When pyrite-type MgO₂ (temperature: 600, bands: hse06, doping: 21) is calculated with Boltzmann transport at a constant relaxation time (r²SCAN's bands fitted to HSE06's, with spin-orbit coupling), the Seebeck coefficient at 600 K and an electron concentration of 10²¹ cm⁻³ in the constant relaxation time approximation is -263 μV K⁻¹, the electron transport effective mass at 600 K and a carrier density of 10²¹ cm⁻³ is 2.43 m_0, the Nv*K* (n-type, n = 10²¹ cm⁻³, T = 600 K) is 6.1, the maximum n-type power factor at 600 K (τ = 10 fs) is 80.1 μW/(cm K²), the doping-optimised n-type power factor along the most favourable axis at 600 K for a 10 fs scattering time is 80.1 μW/(cm K²) and the thermoelectric power factor (PF) anisotropy ratio, best/worst axis, with electron doping optimized for the best axis (T = 600 K) is 1.0.
When RaSr2PbTe4 [Cmmm] (temperature: 600, bands: hse06, doping: 21) is calculated with Boltzmann transport at a constant relaxation time (r²SCAN's bands fitted to HSE06's, with spin-orbit coupling), the Seebeck coefficient at 600 K and an electron concentration of 10²¹ cm⁻³ in the constant relaxation time approximation is -70 μV K⁻¹, the electron transport effective mass at 600 K and a carrier density of 10²¹ cm⁻³ is 0.72 m_0, the Nv*K* (n-type, n = 10²¹ cm⁻³, T = 600 K) is 2.2, the maximum n-type power factor at 600 K (τ = 10 fs) is 16.7 μW/(cm K²), the doping-optimised n-type power factor along the most favourable axis at 600 K for a 10 fs scattering time is 35.9 μW/(cm K²) and the thermoelectric power factor (PF) anisotropy ratio, best/worst axis, with electron doping optimized for the best axis (T = 600 K) is 8.3.
When orthorhombic Co₂Ti₂ScSb₃ [No. 31] (temperature: 600, bands: hse06, doping: 21) is calculated with Boltzmann transport at a constant relaxation time (r²SCAN's bands fitted to HSE06's, with spin-orbit coupling), the Seebeck coefficient at 600 K and an electron concentration of 10²¹ cm⁻³ in the constant relaxation time approximation is -112 μV K⁻¹, the electron transport effective mass at 600 K and a carrier density of 10²¹ cm⁻³ is 1.14 m_0, the Nv*K* (n-type, n = 10²¹ cm⁻³, T = 600 K) is 2.4, the maximum n-type power factor at 600 K (τ = 10 fs) is 35.2 μW/(cm K²), the doping-optimised n-type power factor along the most favourable axis at 600 K for a 10 fs scattering time is 65.8 μW/(cm K²) and the thermoelectric power factor (PF) anisotropy ratio, best/worst axis, with electron doping optimized for the best axis (T = 600 K) is 22.2.
We ran Boltzmann transport at a constant relaxation time (r²SCAN's bands fitted to HSE06's, with spin-orbit coupling) on orthorhombic PbSr₂BaTe₄ [No. 65] (temperature: 600, bands: hse06, doping: 21) and found that its Seebeck coefficient at 600 K and an electron concentration of 10²¹ cm⁻³ in the constant relaxation time approximation is -66 μV K⁻¹, its electron transport effective mass at 600 K and a carrier density of 10²¹ cm⁻³ is 0.85 m_0, its Nv*K* (n-type, n = 10²¹ cm⁻³, T = 600 K) is 1.6, its maximum n-type power factor at 600 K (τ = 10 fs) is 16.1 μW/(cm K²), its doping-optimised n-type power factor along the most favourable axis at 600 K for a 10 fs scattering time is 34.1 μW/(cm K²) and its thermoelectric power factor (PF) anisotropy ratio, best/worst axis, with electron doping optimized for the best axis (T = 600 K) is 8.6.
We ran a constant relaxation time in r²SCAN with spin-orbit coupling on 3R-AlCuO₂ (temperature: 600, doping: 21) and found that its Seebeck coefficient at 600 K and an electron concentration of 10²¹ cm⁻³ in the constant relaxation time approximation is -74 μV K⁻¹ and its p-type Seebeck coefficient S (CRTA, p = 10²¹ cm⁻³, T = 600 K) is 281 μV K⁻¹.
When K3SbTe3 [P213] (temperature: 600, bands: hse06, doping: 21) is calculated with Boltzmann transport at a constant relaxation time (r²SCAN's bands fitted to HSE06's, with spin-orbit coupling), the Seebeck coefficient at 600 K and an electron concentration of 10²¹ cm⁻³ in the constant relaxation time approximation is -121 μV K⁻¹, the electron transport effective mass at 600 K and a carrier density of 10²¹ cm⁻³ is 10.34 m_0, the Nv*K* (n-type, n = 10²¹ cm⁻³, T = 600 K) is 0.1, the maximum n-type power factor at 600 K (τ = 10 fs) is 5.3 μW/(cm K²), the doping-optimised n-type power factor along the most favourable axis at 600 K for a 10 fs scattering time is 5.3 μW/(cm K²) and the thermoelectric power factor (PF) anisotropy ratio, best/worst axis, with electron doping optimized for the best axis (T = 600 K) is 1.0.
When rhombohedral PbSr₃Te₄ [No. 166] (temperature: 600, bands: hse06, doping: 21) is calculated with Boltzmann transport at a constant relaxation time (r²SCAN's bands fitted to HSE06's, without spin-orbit coupling), the Seebeck coefficient at 600 K and an electron concentration of 10²¹ cm⁻³ in the constant relaxation time approximation is -58 μV K⁻¹, the electron transport effective mass at 600 K and a carrier density of 10²¹ cm⁻³ is 0.68 m_0, the Nv*K* (n-type, n = 10²¹ cm⁻³, T = 600 K) is 1.7, the maximum n-type power factor at 600 K (τ = 10 fs) is 19.3 μW/(cm K²), the doping-optimised n-type power factor along the most favourable axis at 600 K for a 10 fs scattering time is 25.8 μW/(cm K²) and the thermoelectric power factor (PF) anisotropy ratio, best/worst axis, with electron doping optimized for the best axis (T = 600 K) is 4.1.
When rhombohedral AuSiAs [No. 148] (temperature: 600, bands: hse06, doping: 21) is calculated with Boltzmann transport at a constant relaxation time (r²SCAN's bands fitted to HSE06's, with spin-orbit coupling), the Seebeck coefficient at 600 K and an electron concentration of 10²¹ cm⁻³ in the constant relaxation time approximation is -70 μV K⁻¹, the electron transport effective mass at 600 K and a carrier density of 10²¹ cm⁻³ is 0.60 m_0, the Nv*K* (n-type, n = 10²¹ cm⁻³, T = 600 K) is 2.9, the maximum n-type power factor at 600 K (τ = 10 fs) is 33.0 μW/(cm K²), the doping-optimised n-type power factor along the most favourable axis at 600 K for a 10 fs scattering time is 49.3 μW/(cm K²) and the thermoelectric power factor (PF) anisotropy ratio, best/worst axis, with electron doping optimized for the best axis (T = 600 K) is 2.0.
We ran Boltzmann transport at a constant relaxation time (r²SCAN's bands fitted to HSE06's, with spin-orbit coupling) on monoclinic As₄S₄ [No. 15] (temperature: 600, bands: hse06, doping: 21) and found that its Seebeck coefficient at 600 K and an electron concentration of 10²¹ cm⁻³ in the constant relaxation time approximation is -146 μV K⁻¹, its electron transport effective mass at 600 K and a carrier density of 10²¹ cm⁻³ is 1.98 m_0, its Nv*K* (n-type, n = 10²¹ cm⁻³, T = 600 K) is 1.8, its maximum n-type power factor at 600 K (τ = 10 fs) is 32.4 μW/(cm K²), its doping-optimised n-type power factor along the most favourable axis at 600 K for a 10 fs scattering time is 39.3 μW/(cm K²) and its thermoelectric power factor (PF) anisotropy ratio, best/worst axis, with electron doping optimized for the best axis (T = 600 K) is 2.0.
We ran Boltzmann transport at a constant relaxation time (r²SCAN's bands fitted to HSE06's, with spin-orbit coupling) on hexagonal As₂S₃ [No. 173] (temperature: 600, bands: hse06, doping: 21) and found that its Seebeck coefficient at 600 K and an electron concentration of 10²¹ cm⁻³ in the constant relaxation time approximation is -159 μV K⁻¹, its electron transport effective mass at 600 K and a carrier density of 10²¹ cm⁻³ is 1.02 m_0, its Nv*K* (n-type, n = 10²¹ cm⁻³, T = 600 K) is 5.9, its maximum n-type power factor at 600 K (τ = 10 fs) is 69.8 μW/(cm K²), its doping-optimised n-type power factor along the most favourable axis at 600 K for a 10 fs scattering time is 106.3 μW/(cm K²) and its thermoelectric power factor (PF) anisotropy ratio, best/worst axis, with electron doping optimized for the best axis (T = 600 K) is 2.1.
When cubic PdFeCa₂H₆ [No. 225] (temperature: 600, doping: 21) is calculated with a constant relaxation time in r²SCAN with spin-orbit coupling, the Seebeck coefficient at 600 K and an electron concentration of 10²¹ cm⁻³ in the constant relaxation time approximation is -114 μV K⁻¹ and the p-type Seebeck coefficient S (CRTA, p = 10²¹ cm⁻³, T = 600 K) is 185 μV K⁻¹.
When cubic PdRuCa₂H₆ [No. 225] (temperature: 600, bands: hse06, doping: 21) is calculated with Boltzmann transport at a constant relaxation time (r²SCAN's bands fitted to HSE06's, with spin-orbit coupling), the Seebeck coefficient at 600 K and an electron concentration of 10²¹ cm⁻³ in the constant relaxation time approximation is -72 μV K⁻¹, the electron transport effective mass at 600 K and a carrier density of 10²¹ cm⁻³ is 0.59 m_0, the Nv*K* (n-type, n = 10²¹ cm⁻³, T = 600 K) is 3.1, the maximum n-type power factor at 600 K (τ = 10 fs) is 28.5 μW/(cm K²), the doping-optimised n-type power factor along the most favourable axis at 600 K for a 10 fs scattering time is 28.5 μW/(cm K²) and the thermoelectric power factor (PF) anisotropy ratio, best/worst axis, with electron doping optimized for the best axis (T = 600 K) is 1.0.